Simulation summary

The 119Sn Mössbauer spectrum of La2Pt3SnGe4 [P-4m2] was studied in r²SCAN, where its Sn Mössbauer isomer shift with respect to CaSnO3 or SnO2 equals 2.07 mm/s, its Sn quadrupole splitting equals 1.49 mm/s, its Vzz(Sn) equals -18.0 ×10²¹ V/m² and its asymmetry parameter of the electric field gradient at Sn equals 0.00.
Al3La5Sr [P63/mcm] was studied in r²SCAN, where its L* (CIELAB colour) equals 82, its a* coordinate in CIELAB color space equals 2, its b* coordinate in CIELAB colour space equals 0.00 and its C*ab equals 2.
Within r²SCAN, MoAl6 [Cmcm] is found to have a ΔHf of -0.1 eV/atom.
Within HSE06, Ba3Si6O9N4 [P3] is found to have a calculated minimum direct energy gap of 6.33 eV and a calculated fundamental gap including spin–orbit effects of 6.05 eV.
Within r2SCAN+rVV10, C24H16Cu4N30 [P-1] is found to have a H 1s PDOS per atom integrated over occupied states of 0.6 and an occupied H 1s band centre relative to the VBM of -6.71 eV.
C6H13CdNO9 [P21] was studied in HSE06, where its calculated energy gap equals 6.4 eV.
Zn6Y2Sr [P6/mmm] was studied in r²SCAN, where its 450 nm reflectance equals 38 %, its 550 nm reflectance equals 59 %, its 633 nm reflectance equals 68 % and its 650 nm reflectance equals 69 %.
Within r²SCAN, MgAgSe2 [P4/mmm] is found to have a Vzz(Ag) of 0.52 ×10²¹ V/m², an asymmetry parameter of the electric field gradient at Ag of 0.00 and a Vzz(Mg) of -0.04 ×10²¹ V/m².
Rh4Ni3Si [I4/mmm] was studied in r²SCAN, where its unscreened Drude ħω_p equals 3.82 eV, its minimum unscreened ħω_p over polarizations equals 3.62 eV, its lowest bulk plasmon energy equals 17.13 eV, its plasmonic figure of merit −ε′/ε″ at 633 nm equals 0.29, its solar absorptivity of the opaque material equals 32 % and its visible transmittance T_vis at a film thickness of 10 nm equals 18 %.
Al3Au2RhZrHf2 [Amm2] was studied in r²SCAN, where its abs. cross section per particle volume (small sphere in water, 400–700 nm) equals 14 μm²/μm³ and its abs. cross section per particle volume (small sphere in water, 700–1350 nm) equals 5.1 μm²/μm³.
Within r2SCAN+rVV10, AgNaK2Cl4 [Imma] is found to have an electron effective mass along [010] of 0.41 m₀, an electron effective mass me* along the c direction of 0.44 m₀ and a me* along a of 0.45 m₀.
MgGa2GeO6 [C2/c] was studied in r²SCAN, where its Ge–O nearest-neighbor distance equals 1.75 angstrom, its Ga–O nearest-neighbor distance equals 1.84 angstrom and its Mg–O nearest-neighbor distance equals 2.12 angstrom.
Within r²SCAN, Zr2SbS [R3m] is found to have an absorptive part of the interband relative permittivity at 3 eV of 13 and an absorptive part of the interband relative permittivity at 5 eV of 7.5.
Within HSE06, Bi2AlS4Br [C2/m] is found to have a calculated minimum direct energy gap of 2.56 eV, a calculated fundamental gap including spin–orbit effects of 2.03 eV and a calculated smallest same-k valence-to-conduction gap with SOC of 2.13 eV.
Within r²SCAN, BiAu5Ca6 [Cmmm] (remark: metallic, and in good metals electrons carry most of the heat) is found to have a K/μ of 2.18, a longitudinal speed of sound of 3.21 km/s, a S-wave velocity VS of 1.71 km/s, an average sound velocity of 1.91 km/s, a Debye temperature TD of 196 K and a minimum phonon thermal conductivity of 0.44 W/m-K.
Y4Au3Si [Pmm2] was studied in r²SCAN, where its unscreened Drude ħω_p equals 2.96 eV, its minimum unscreened ħω_p over polarizations equals 1.31 eV, its lowest bulk plasmon energy equals 13.21 eV, its plasmonic figure of merit −ε′/ε″ at 633 nm equals 0.33, its solar absorptivity of the opaque material equals 44 % and its visible transmittance T_vis at a film thickness of 10 nm equals 35 %.